Simulation summary

According to BLYP+D3(BJ), AgBO2 (C2/c) has a ΔEf of -1.61 eV/atom.

At the r2SCAN+D3(BJ) level, SnP2O6F2 (P-3) shows a ΔEf of -2.45 eV/atom.

At the HSE level, Ag5In2Sn2 (P-1) (remark: doubtful: it includes the strain energy of another functional's geometry) shows a ΔEf of 0.04 eV/atom.

At the AM05 level, RbNaPb2As2 (P3m1) (remark: doubtful: it includes the strain energy of another functional's geometry) shows a ΔEf of -0.32 eV/atom.

At the GGA-PBEsol level, HfTi2CrC4 (C2/m) shows a ΔEf of -0.61 eV/atom.

At the PET-OMat-S (machine-learned potential) level, HfZr2PdNiCuAl3 (Pm) shows a ΔEf of -0.60 eV/atom.

According to r2SCAN+SOC, Ag3Pd2Sn (C2) has a ΔEf of -0.15 eV/atom.

According to r2SCAN+D3(BJ), MoWVSe6 (Cm) has a ΔEf of -0.72 eV/atom.

According to HSE06+D3(BJ), TaMo3S6Te2 (Cm) (remark: doubtful: it includes the strain energy of another functional's geometry) has a ΔEf of -0.89 eV/atom.

At the PET-OMAD-S (machine-learned potential) level, Sc4CuTe (P21/m) shows a ΔEf of -0.48 eV/atom.

According to optPBE-vdW, Sc3PdGe3 (C2/m) (remark: doubtful: it includes the strain energy of another functional's geometry) has a ΔEf of -0.84 eV/atom.

According to r²SCAN, SrMgLaIn (F-43m) has a ΔEf of -0.36 eV/atom.

At the HSE level, IrCo4 (I4/mmm) (remark: doubtful: it includes the strain energy of another functional's geometry) shows a ΔEf of -0.05 eV/atom.

At the LDA level, UCo (I213) (remark: doubtful: it includes the strain energy of another functional's geometry) shows a ΔEf of -0.30 eV/atom.

According to HSE, Sr3SSe2 (P-3m1) has a ΔEf of -2.28 eV/atom.

According to rev-vdW-DF2, LaIr4B4 (P42/n) (remark: doubtful: it includes the strain energy of another functional's geometry) has a ΔEf of -0.54 eV/atom.

According to r2SCAN+D4, AlIn5Ga2Te4Se4 (Pm) (remark: doubtful: it includes the strain energy of another functional's geometry) has a ΔEf of -0.52 eV/atom.

At the r2SCAN+rVV10 level, MgLaNiAl (Cmc21) shows a ΔEf of -0.39 eV/atom.

At the TM level, ScTi2Ir9 (P4/mmm) (remark: doubtful: it includes the strain energy of another functional's geometry) shows a ΔEf of -0.65 eV/atom.

According to GGA-PBEsol, Nb6Al7 (R-3m) has a ΔEf of -0.32 eV/atom.

At the HSE level, LiGaSi2O6 clinopyroxene (C2/c) shows a ΔEf of -2.59 eV/atom.

According to r²SCAN, Hf3Al2 (P42/mnm) has a ΔEf of -0.38 eV/atom.

According to PET-OMat-S (machine-learned potential), Ca4Rh2Zn3 (C2/m) has a ΔEf of -0.39 eV/atom.

According to LDA, Ag3SiTe4 (Pmn21) (remark: doubtful: it includes the strain energy of another functional's geometry) has a ΔEf of 0.10 eV/atom.

According to MACE-MPA-0 (machine-learned potential), AlInGe2O7 (Imma) has a ΔEf of -1.93 eV/atom.

According to PET-OMAD-S (machine-learned potential), Ge9C (Cm) has a ΔEf of 0.20 eV/atom.

At the HSE level, ScFe4P2 (P42/mnm) (remark: doubtful: it includes the strain energy of another functional's geometry) shows a ΔEf of -0.42 eV/atom.

According to GGA-PBEsol, Hf3ZnGa3 (C2/m) has a ΔEf of -0.50 eV/atom.

At the N12 level, Bi6Te3S5 (Cm) (remark: doubtful: it includes the strain energy of another functional's geometry) shows a ΔEf of -0.19 eV/atom.

At the LDA level, MnFeNi6 (P4/mmm) (remark: doubtful: it includes the strain energy of another functional's geometry) shows a ΔEf of -0.05 eV/atom.

At the LDA level, W2S3Te (C2/m) (remark: doubtful: it includes the strain energy of another functional's geometry) shows a ΔEf of -0.78 eV/atom.

According to r²SCAN, Zn4Cd2SnO8 (I4/mmm) has a ΔEf of -1.43 eV/atom.